Calculated properties

| Compound | Symmetry | Theory | B0 [GPa] |
|---|---|---|---|
| LaZnGe | P63/mmc | DFT (PBEsol) | 80 |